Calculated properties

crystal	space group	method	result
trigonal lithium lutetium beryllium arsenide (LiLuBeAs₂)	P3m1	r2SCAN	magnetic moment 0.00 μB/atom
orthorhombic CsNbTeO₆	Ima2	r2SCAN	shear modulus 84 GPa; elastic modulus (E) 204 GPa
orthorhombic scandium palladium phosphide (ScPdP)	Pnma	r2SCAN	volume per atom 15.8 A^3/atom
rhombohedral ordered Zr₀.₅Ti₀.₅Co₂	R-3m	r2SCAN	max. atomic moment 1.58 Bohr magnetons; net magnetization 0.59 T; magnitude of the spin polarization at the Fermi level 0.0 %